| crystal | space group | system | theory | result |
|---|---|---|---|---|
| HgBi7Ge8Te20 | P3m1 | ISPIN = 1 | r²SCAN+D4 | density 7.07 g/cm³; states at Fermi level 0.373 per eV per atom |
| TaAc2LiO6 | P21/c | - | DFT (r2SCAN) | density 9.10 g/cm³; energy above competing phases -28 meV/atom; cohesive energy 6.73 eV/atom |